Computed values

formula & space group & case & method & remark & result \\
\hline
aluminum nitride & - & Si substituting for Al adjacent to B substituting for Al (Si_Al–B_Al), charge -1, C1 symmetry, local vibrational mode: the highest of 4, mainly a stretch of N-Si & RPBE at r²SCAN's lattice & - & harmonic frequency 958 cm⁻¹ \\
adsorbate-free Ru(0001) & - & band of the bend of CH bonded to two C and Ru (the 5th highest in wavenumber of 6 such; 7 modes per cell) at the reacting site after the step RuCp2 → C10H9Ru* + H* (RuCp2 dissociates at a C-H bond of a ring), 1.0 nm² cell & GGA-PBEsol & such values missed their lab check in r2SCAN+rVV10; the product may have lower forms & harmonic vibrational frequency (intensity-weighted average) 799 cm⁻¹ \\
a-InGaZnO4 terminated by OH at an areal density of 6.9 nm⁻² & - & band of the umbrella of CH3 bonded to Al (one mode per cell) at the reacting site before the step O-AlMe(OiPr)* + H2O → O-Al(OH)(OiPr)* + CH4 (earlier: AlMe2(OiPr) monomer binds at O-H and loses Me as CH4), 1.2 nm² cell & r²SCAN+rVV10 & such values missed their lab check in r2SCAN+rVV10; one small patch, and a learned potential made the glass & harmonic vibrational frequency 1213 cm⁻¹; vibrational wavenumber in the harmonic approximation with hydrogen exchanged for deuterium 959 cm⁻¹ \\
hydroxylated α-cristobalite SiO2(101) (single silanols, 4.9 OH/nm²) & - & band of the C-C stretch of CH bonded to two C and Hf (the lower in wavenumber of 2 such; one mode per cell) at the reacting site after the step O-H* + Hf(MeCp)2Me(OMe) → O-Hf(MeCp)Me(OMe)* + MeCpH, 1.6 nm² cell & r²SCAN+rVV10 & such values missed their lab check in r2SCAN+rVV10; the product may have lower forms & harmonic vibrational frequency 1380 cm⁻¹; vibrational wavenumber in the harmonic approximation with hydrogen exchanged for deuterium 1361 cm⁻¹ \\
gallium nitride & - & Mg substituting for Ga adjacent to In substituting for Ga (Mg_Ga–In_Ga), charge -1, Cs symmetry, local vibrational mode: the highest of 3, in a phonon gap & PBEsol at r²SCAN's lattice & its lab check passed, but had no case like this & harmonic frequency 363 cm⁻¹ \\
bixbyite In2O3 & Ia-3 & N on O's site next to Zn on In's site, charge +3, C1 symmetry, local vibrational mode: the 3rd highest of 3 & r²SCAN & its lab check passed, but had no case like this & harmonic frequency 666 cm⁻¹; harmonic LVM frequency (defect nitrogen as ¹⁵N instead of ¹⁴N) 661 cm⁻¹ \\
(-111) facet of monoclinic HfO2 hydroxylated to 2.3 terminal and 2.3 bridging OH sites per nm² & - & gain peak (mostly the umbrella of CH3 bonded to Al and Hf) in the infrared difference spectrum (after less before, reacting groups only, field normal to the surface, 20 cm-1 line width) of the step O-H* + AlMe3 → O-AlMe2* + CH4, 1.3 nm² cell & r²SCAN+rVV10 & such values missed their lab check in r2SCAN+rVV10; the product may have lower forms & harmonic vibrational frequency 1260 cm⁻¹ \\
adsorbate-free Mo(110) & - & band of the umbrella of CH3 bonded to Mo and Si (mixed with the antisymmetric deformation of CH3 bonded to Mo and Si; 2 modes per cell) at the reacting site before the step F* + SiMe3* → SiMe3F (earlier: SiMe3F dissociates at its bond to F), 1.1 nm² cell & GGA-PBEsol & such values missed their lab check in r2SCAN+rVV10 & harmonic vibrational frequency (intensity-weighted average) 1287 cm⁻¹ \\
ordered Hf0.5Zr0.5O2 & Pc & Si substituting for Hf adjacent to La substituting for Zr (Si_Hf–La_Zr), polar orthorhombic phase, Hf and Zr in alternate (001) planes, charge -1, C1 symmetry, local vibrational mode: the 2nd highest of 3 & PBEsol at r²SCAN's lattice & its lab check passed, but had no case like this; may lie within the host's longitudinal optical band & harmonic frequency 799 cm⁻¹ \\
p(2×2) asymmetric-dimer phase of bare Si(100) & - & band of the Si-Cl stretch of Cl bonded to Si (one mode per cell) at the reacting site after the step HfCl4 → HfCl3* + Cl*, 1.2 nm² cell & rev-vdW-DF2 & the product may have lower forms & harmonic vibrational frequency 503 cm⁻¹ \\
fully passivated Ge(100)-2×1 with one SH on each dimer atom along one side of the row and one H on each along the other & - & band of the Ge-S stretch of SH bonded to Ge and Hf (one mode per cell) at the reacting site after the step S-H* + HfCl4 → S-HfCl3* + HCl, 1.3 nm² cell & rev-vdW-DF2 & the product may have lower forms & harmonic vibrational frequency 294 cm⁻¹ \\
β-Si3N4(0001) with NH2 and NH coverages of 6.0 and 6.0 nm⁻² & - & band of the antisymmetric Si-N stretch of NH bonded to two Si (one mode per cell) at the reacting site after the step N-H* + SiPh(OMe)3 → N-SiPh(OMe)2* + MeOH, 1.5 nm² cell & rev-vdW-DF2 & such values missed their lab check in r2SCAN+rVV10; the product may have lower forms & harmonic vibrational frequency 957 cm⁻¹ \\